AM05 run on Zn3Cd2Te5 in R3m, neutral Zn on the Te site (Zn_Te) (site 4 of 5), 40-atom cell finished: calculated width of the largest electronic gap close to EF = 0.237 eV, calculated energy gap between occupied and unoccupied states = 0.000 eV; vs experimental value: Cd0.4Zn0.6Te (alloy, zincblende, F-43m): optical gap 1.7 eV (film, direct, thermally evaporated, annealed at 400 C in Ar, UV-VIS-NIR spectroscopy)
r²SCAN run on Cd2ZnSeTe2 in Cm, Br substituting for Se, 1 in 6 finished: calculated width of the largest electronic gap close to EF = 1.314 eV, calculated energy gap between occupied and unoccupied states = 0.000 eV
HSE06 run on Al5P3Sb2 in Imm2, neutral Sb self-interstitial (Sb_i), 50-atom cell finished: calculated width of the largest electronic gap close to EF = 0.828 eV, calculated energy gap between occupied and unoccupied states = 0.000 eV
HSE06 run on ZnCdMg2O4 in P4/mmm, neutral Mg vacancy (V_Mg) (site 1 of 2), 32-atom cell finished: calculated width of the largest electronic gap close to EF = 1.976 eV, calculated energy gap between occupied and unoccupied states = 0.000 eV, net spin magnetic moment per cell = 1.998 μB, largest local magnetic moment (spin contribution) = 0.276 μB
HSE06 run on Li3NbO4 in I-43m, Zn substituting for Nb, 1 in 4 finished: calculated width of the largest electronic gap close to EF = 3.237 eV, calculated energy gap between occupied and unoccupied states = 0.000 eV, net spin magnetic moment per cell = 3 μB, largest local magnetic moment (spin contribution) = 0.633 μB
HSE06 run on SnGe9Si2 in Cm, neutral Sn on the Si site (Sn_Si) (site 2 of 2), 36-atom cell finished: calculated width of the largest electronic gap close to EF = 0.457 eV, calculated energy gap between occupied and unoccupied states = 0.457 eV
PBEsol0 run on tetragonal perovskite strontium hafnate, Mg on the Sr site (Mg_Sr), 1 in 6 finished: calculated width of the largest electronic gap close to EF = 6.492 eV, calculated energy gap between occupied and unoccupied states = 6.492 eV; vs experimental value: undoped SrHfO3 (cubic perovskite, Pm-3m): band gap 6.1 eV
HSE06 run on CsYCdBr6 in P312 finished: calculated width of the largest electronic gap close to EF = 4.632 eV, calculated energy gap between occupied and unoccupied states = 4.632 eV